Calculations on V$_{\mathrm{Sb}}^{0}$ (3-fold site) in Sb$_{3}$Se$_{2}$ in R$\bar{3}$m (35-atom simulation cell) with optB86b-vdW yield a density of states within about 0.4 eV of the Fermi energy of 0.432 states/eV per atom.
With SOGGA, we obtain for ZrAuGa in Pnma a density of states within about 0.4 eV of the Fermi energy of 0.412 states/eV per atom.